Formula  Space group  Case  experiment  Method  Remark  Result
trigonal copper(I) phosphate (Cu3PO4)  P-3m1  -  -  r2SCANh  -  magnetic moment 0.00 μB/atom
monoclinic YIn7Se20  Cm  -  -  r2SCAN+rVV10  -  formation energy -0.54 eV/atom
rhombohedral barium arsenate (Ba3(AsO4)2)  R-3m  -  density 5.6 g/cm³ (trigonal)  r²SCAN  -  density 5.57 g/cm³; energy above competing phases -171 meV/atom; cohesive energy 5.18 eV/atom
Na2Sn(OH)6  R-3  scheme: MBD-FI, parts: layers  -  HSE06+TS (on r2SCAN+rVV10's structures)  unreliable with an alkali metal  exfoliation energy in HSE06+TS 45.7 meV/Å²
orthorhombic BaY2Te4  Pnma  neutral Te vacancy (V_Te)  -  r2SCAN+rVV10  -  change of the net moment by a vacancy 1.02 μB
monoclinic Sr16Sc15GaO40  Cm  -  -  r²SCAN  -  magnetic moment 0.00 μB/atom
half-Heusler MnNiAs  -  -  -  r²SCAN  -  energy of the cheapest swap of two unlike atoms 1.59 eV
low quartz (silica)  -  Cr replacing Si (Cr_Si)  -  r2SCAN, against HSE06's band edges  -  defect's donor level, below the conduction-band bottom 5.67 eV; defect's acceptor level, above the valence-band top 5.07 eV; defect's deepest level, from the nearer band edge 2.71 eV; peak of the defect's emission 3.63 eV; defect's classical barrier to capture 2.29 eV
tetragonal MnPd5S  P4/mmm  -  -  r²SCAN  -  largest atomic moment 4.31 μB; magnetisation 0.00 T; size of the spin polarisation at Fermi level 0.00 %; lead of parallel spins over the best other order -7 meV per magnetic atom
tetragonal ordered BeGe0.5Si0.5P2  I-4  -  -  r²SCAN  -  density 2.95 g/cm³; energy above competing phases 0 meV/atom; cohesive energy 4.11 eV/atom
orthorhombic In11W12BO48  Cmm2  -  -  r2SCAN+U  -  density 8.14 g/cm³
2H-MoS2  P63/mmc  interstitial Hg  -  the study of a defect in HSE06 (with r2SCAN+rVV10's lattice and size correction)  -  defect's donor level by HSE06, below the conduction-band bottom 0.79 eV; defect's deepest level by HSE06, from the nearer band edge 0.66 eV